Calculations on orthorhombic Y<sub>4</sub>GeBiSe<sub>2</sub> (Imma) with PET-MAD-S 1.6 (machine-learned potential) yield a mean atomic volume of 26 Å^3/atom.